At the r2SCAN+rVV10 level, RuCp2 adsorbed on GaN(0001), with H on three in four of the top Ga atoms (intact molecule, surface coverage 0.95 nm^-2) (remark: the slab has an unscreened polarization field; a bond of the surface opens) shows a shortest bond from adsorbate C to surface Ga of 2.31 Å, a largest change in C-C bond length on adsorption of 0.034 Å, a largest change in Ru-C bond length on adsorption of -0.033 Å and a largest change in C-H bond length on adsorption of 0.018 Å.